First-principles data

crystal & symmetry & case & method & result & experiment \\
\hline
chalcopyrite magnesium germanium diphosphide & - & Se atom occupying a Mg lattice site, site fraction 1/8 & HSE06 hybrid DFT & theoretical largest gap near EF 1.639 eV; theoretical energy of the lowest unoccupied state relative to the highest occupied state 1.639 eV & undoped MgGeP2 (sphalerite, F-43m): band gap 2.0 eV \\
monoclinic NaBaBO3 & C2/m & N atom occupying an O lattice site (site 1 of 2), site fraction 1/24 & HSE06 hybrid DFT & theoretical largest gap near EF 3.046 eV; theoretical energy of the lowest unoccupied state relative to the highest occupied state 3.046 eV; total magnetic moment per cell 1 μB; largest atomic spin magnetic moment 0.483 μB & - \\
orthorhombic Ga5AlP5Sb & Pmm2 & - & MS1 & theoretical largest gap near EF 1.087 eV; theoretical energy of the lowest unoccupied state relative to the highest occupied state 1.087 eV & - \\
Bi2Si3O9 & P63/m & Ta substituting for Bi, 1 in 4 & HSE06 hybrid DFT & theoretical largest gap near EF 3.205 eV; theoretical energy of the lowest unoccupied state relative to the highest occupied state 3.205 eV & - \\